[r2SCAN+rVV10] shorted metal-ferroelectric-metal structure of Pca2_1 Hf0.5Zr0.5O2(111) with Ru(0001) as top and bottom electrodes, 6 cation planes thick, ordered alloy, hcp Ru strained to fit the film, abrupt single-domain model, polarization counted from cubic fluorite, with Nb in place of all the outermost cations and 1/2 O added for each outermost cation at its top interface, polarized toward the top interface, planes counted from the interface that the polarization points away from (remark: not checked against measurements; the film became distorted at an interface): out-of-plane polar displacement of cations relative to anions in cation layer 1 = 0.16 angstrom, out-of-plane polar displacement of cations relative to anions in cation layer 2 = 0.19 angstrom, out-of-plane polar displacement of cations relative to anions in cation layer 3 = 0.18 angstrom, out-of-plane polar displacement of cations relative to anions in cation layer 4 = 0.19 angstrom, out-of-plane polar displacement of cations relative to anions in cation layer 5 = 0.19 angstrom, out-of-plane polar displacement of cations relative to anions in cation layer 6 = 0.37 angstrom
[HSE06-D3(BJ)//r2SCAN+rVV10] hydrogen-terminated Si(001)-2×1 surface with SB steps in the non-rebonded configuration, reaction SnCl4(g) + H* → SnCl3* + HCl(g) (exchange with a surface group; the two bonds swap partners) at a surface Si atom at a step's edge, 4.73 nm² simulation cell (remark: not checked against measurements): energy of adsorption before reaction, with negative values for bound states = -0.52 eV, energy change on going from the separated reactants to the separated products = -0.28 eV, energy of the adsorbed products relative to the separated reactants, before desorption = -0.58 eV, desorption energy of the gaseous product = 0.30 eV
[RPBE//r2SCAN+rVV10] H-terminated Si(001)-(2×1), reaction SnCl4(g) + H* → SnCl3* + HCl(g) (exchange with a surface group; the two bonds swap partners) at a surface Ge atom next to Ge, 2.36 nm² simulation cell (remark: not checked against measurements; other bonds change too): activation energy with respect to the adsorbed reactant = 1.41 eV, transition state energy with respect to the isolated reactants = 1.79 eV, reverse barrier from the adsorbed products = 1.72 eV, overall energy barrier including desorption (largest rise from any state to a later one) = 1.79 eV
[optB88-vdW//rev-vdW-DF2] elementary step SiH4(ads) + F(ads) → SiH3(ads) + HF(ads) on tetragonal MoSi2(112) with Si termination (remark: not checked against measurements): reaction energy for separately adsorbed reactants and products = 0.99 eV
[rev-vdW-DF2] Ta(CH3O)* dissociation to Ta* + CH3O* over Al-terminated Al3Ta(110) (remark: this method puts whole depositions too far uphill): reaction energy for separately adsorbed reactants and products = 0.57 eV
[rev-vdW-DF2] bare anatase TiO2(101), ordered monolayer of the phosphonic acid C11H25O4P (R-PO(OH)2 → RPO3H* + H*, R = 11-hydroxyundecyl, H* on a surface anion) (remark: not checked against measurements; a small difference, which magnifies errors; at one density or more, protons moved, so the layer isn't quite the equation's product): energy change per molecule added on taking the packing density from 3.45 to 5.17 per nm² (negative if energy is released) = -2.5 eV
[ωB97M-V/SMD//B3LYP-D4] Si–Ge bond cleavage in SiH2(OH)-Ge(SiH3)3 (a cluster model of SiGe) by F⁻ in aqueous solution, with 3 extra explicit water molecules and 1 M etchant, via an associative route (remark: this method missed its lab check; the change with temperature is unreliable; ωB97M-V's barriers for Ge and SiGe are far above those from measured etch rates): Gibbs energy of activation at 80 °C taken as the largest increase from the reactants or any preceding minimum = 54.9 kJ/mol, log10 of the Eyring rate constant per bond (s⁻¹) at 80 °C and 1 M etchant = 4.7
[r2SCAN+rVV10] SiCl4 adsorbed on bare rutile SnO2(110), coverage 0.78 per nm², intact (remark: at best metastable, as a reacted form is lower in r2SCAN+rVV10): adsorbate net charge from Bader analysis = 0.10 e, ΔE_vac on adsorption = -0.80 eV